Calculated properties

## tetragonal Ga2AlNP2 (I-4m2, no. 119), (100)-oriented surface, 3.6 Å thin film
SOGGA results
remark: doubtful: it includes the strain energy of another functional's geometry
surface energy: 0.71 J/m2

## LaScNi2Si2 (P-3m1), (11-20) surface, 6.2 Å film
r2SCAN+rVV10 results
surface energy: 1.90 J/m2

## orthorhombic Cd2HgS3 (Cmc21, no. 36), (100)-oriented surface, 12.4 Å thin film
PET-OMAD-S (machine-learned potential) results
surface energy: 0.36 J/m2

## Sc3RuPd2 (P4/mmm), (110) surface, 9.1 Å film
r2SCAN meta-GGA results
surface energy: 1.61 J/m2

## KLi2AcBi2 (P-3m1), (11-20) surface, 7.3 Å film
HSE06 hybrid DFT results
surface energy: 0.61 J/m2

## Ta5Mo4 (I4/mmm), (110) surface, 20.4 Å film
r2SCAN meta-GGA results
surface energy: 2.77 J/m2

## tetragonal LaYAl2 (P4/mmm, no. 123), (110)-oriented surface, 20.6 Å thin film
r2SCAN meta-GGA results
surface energy: 1.02 J/m2

## hexagonal ZrCuGa (P-6m2, no. 187), (11-20)-oriented surface, 4.1 Å thin film
MACE-MPA-0 (machine-learned potential) results
surface energy: 1.50 J/m2

## CaHgBr2 (R-3m), (11-20) surface, 14.5 Å film
HSE06 hybrid DFT results
remark: doubtful: it includes the strain energy of another functional's geometry
surface energy: 0.25 J/m2

## TiCo4Ge6 (I-42m), (100) surface, 9.1 Å film
DFT (PBEsol) results
surface energy: 1.88 J/m2

## orthorhombic InAl2Sb3 (Imm2, no. 44), (010)-oriented surface, 20.0 Å thin film
TPSS results
remark: doubtful: it includes the strain energy of another functional's geometry
surface energy: 0.54 J/m2

## hexagonal Nb2Co3Ge (P63/mmc, no. 194), (10-10)-oriented surface, 12.6 Å thin film
DFT-LDA results
remark: doubtful: it includes the strain energy of another functional's geometry
surface energy: 3.12 J/m2

## tetragonal Pd8Au (I4/mmm, no. 139), (100)-oriented surface, 8.3 Å thin film
EAM (force field) results
surface energy: 1.71 J/m2

## rhombohedral Sc4RhNi2 (R-3m, no. 166), (0001)-oriented surface, 14.4 Å thin film
DFT-LDA results
remark: doubtful: it includes the strain energy of another functional's geometry
surface energy: 1.30 J/m2

## orthorhombic Ag2AlF5 (Immm, no. 71), (010)-oriented surface, 14.0 Å thin film
PET-MAD-S 1.6 (machine-learned potential) results
surface energy: 0.73 J/m2

## monoclinic Au3Cu7 (C2/m, no. 12), (100)-oriented surface, 19.9 Å thin film
EAM (force field) results
surface energy: 1.64 J/m2